| compound | space group | system | method | result |
|---|---|---|---|---|
| CuSc5S4 | C2/m | - | r²SCAN | nearest-neighbour bond length d(Cu–Sc) 2.57 Å; nearest-neighbour bond length d(Sc–S) 2.60 Å |
| CaIrIn2Ga2 | Pmma | - | r²SCAN | nearest-neighbour bond length d(Ir–Ga) 2.39 Å; nearest-neighbour bond length d(Ir–In) 2.81 Å; nearest-neighbour bond length d(Ca–Ga) 3.10 Å |
| MnP3O9 | Cc | - | r2SCAN+U | 11 component of the elastic stiffness tensor in Voigt notation 105 GPa; 12 component of the elastic stiffness tensor in Voigt notation 21.7 GPa; 13 component of the elastic stiffness tensor in Voigt notation 27.0 GPa; 22 component of the elastic stiffness tensor in Voigt notation 99.6 GPa; 23 component of the elastic stiffness tensor in Voigt notation 20.4 GPa; 33 component of the elastic stiffness tensor in Voigt notation 115 GPa |
| ScPd7Ge2 | I4/mmm | - | r²SCAN | V_zz at the Sc nucleus -0.59 ×10²¹ V/m²; (V_xx − V_yy)/V_zz at the Sc site 0.00; absolute value of the nuclear quadrupole coupling constant of scandium 3.14 MHz; highest zero-field quadrupole resonance frequency of the Sc nuclei 0.672 MHz; V_zz at the Ge nucleus -1.28 ×10²¹ V/m²; (V_xx − V_yy)/V_zz at the Ge site 0.00 |
| Ni2RuZn | P4/mmm | - | r²SCAN | unscreened Drude plasma energy 5.25 eV; smallest principal Drude plasma energy ħω_p 3.39 eV; first (lowest) plasmon energy 12.44 eV; Q_LSP (−ε′/ε″) at 633 nm 0.27; solar absorptivity of the opaque material 29 %; luminous transmittance T_lum for a 10 nm thin film 14 % |
| Cs2TlMnCl6 | Fm-3m | - | HSE06 | calculated E_gap 0.00 eV |
| Zr2CuZn | P4/mmm | - | r²SCAN | mean atomic volume 17.8 Å^3/atom |
| C30H16Cl2CuN4O4 | P-1 | - | r2SCAN+rVV10 | average net Bader charge per N atom -1.32 e; average net Bader charge per H atom 0.10 e; average net Bader charge per Cu atom 1.07 e; average net Bader charge per C atom 0.29 e; average net Bader charge per O atom -1.19 e; average net Bader charge per Cl atom -0.64 e |
| MnCo5Ga6 | Immm | - | r²SCAN | mean atomic volume 12.1 Å^3/atom |
| CaInPuCl6 | P-31c | - | r2SCAN+U | μ_0M_s 0.20 T |
| HgTeI | C2/m | - | HSE06 | calculated E_gap 1.31 eV |
| La2Ni4Zn5 | Fmmm | - | r²SCAN | optical dielectric constant (real part, 633 nm) -3.1; Im(ε) at 633 nm 15 |
| ZrFeGe2 | Pbam | - | r²SCAN | occupation n_4p per Ge atom 2.9; occupied Ge 4p band centre relative to E_F -3.61 eV |
| ordered SrGa3.5Al0.5 | P-4m2 | - | r²SCAN | plasma energy ħω_p 4.19 eV; root-mean-square Fermi velocity 8.76 ×10⁵ m/s; resistivity–mean free path product (ρλ) 26.2 ×10⁻¹⁶ Ω m²; lowest Drude plasma frequency 2.39 eV; maximum plasma frequency 4.85 eV; resistivity scaling figure of merit ρλ for the best axis 20.1 ×10⁻¹⁶ Ω m² |
| NaTl3Ce2S6 | C2/m | - | r2SCAN+rVV10 | E_hull 12 meV/atom; atomisation energy per atom 4.34 eV per atom; crystal density 5.80 g/cc; formation energy per atom including spin-orbit coupling -1.358 eV per atom |
| ordered NiSe0.5S0.5 | P3m1 | - | r²SCAN | nearest-neighbour bond length d(Ni–S) 2.16 Å; nearest-neighbour bond length d(Ni–Se) 2.32 Å |
| Rh3AgZn4 | P4/mmm | - | r²SCAN | unscreened Drude plasma energy 5.36 eV; smallest principal Drude plasma energy ħω_p 5.22 eV; Q_LSP (−ε′/ε″) at 633 nm 0.27; solar absorptivity of the opaque material 40 %; luminous transmittance T_lum for a 10 nm thin film 28 %; mean imaginary dielectric constant ε₂ due to interband transitions at wavelengths of 800 to 2500 nm 25 |
| LaHfNi2 | P4/mmm | - | r²SCAN | absolute value of the nuclear quadrupole coupling constant of hafnium 1665 MHz; highest zero-field quadrupole resonance frequency of the Hf nuclei 357 MHz; V_zz at the Ni nucleus -3.60 ×10²¹ V/m²; (V_xx − V_yy)/V_zz at the Ni site 0.00; absolute value of the nuclear quadrupole coupling constant of nickel 14.1 MHz; highest zero-field quadrupole resonance frequency of the Ni nuclei 7.05 MHz |
| AgMnPuO6 | P-31c | - | r2SCAN+U | mean atomic volume 12.8 Å^3/atom |
| Sc5Au4Sn | P4/mmm | - | r²SCAN | reflectivity at 450 nm 39 %; reflectivity at 550 nm 42 %; reflectivity at 633 nm 50 %; reflectivity at 650 nm 51 % |
| InGa2Sn | Cmcm | - | r²SCAN | occupation n_5s per In atom 1.3; occupied In 5s band centre relative to E_F -4.24 eV; occupation n_5p per In atom 1.4; occupied In 5p band centre relative to E_F -4.29 eV; occupation n_4s per Ga atom 1.3; occupied Ga 4s band centre relative to E_F -5.63 eV |
| KOsOF4 | C2/m | - | r²SCAN | hole effective mass along the b axis 0.24 m0 |
| CuSn2SeS3 | R-3m | - | r²SCAN | hyperbolic bandwidth 0.00 eV; mean imaginary dielectric constant ε₂ due to interband transitions at wavelengths of 800 to 2500 nm 1.7 |
| Cs3EuF7 | Cm | 151Eu Mössbauer effect | r²SCAN | Eu isomer shift relative to EuF3 9.5 mm/s |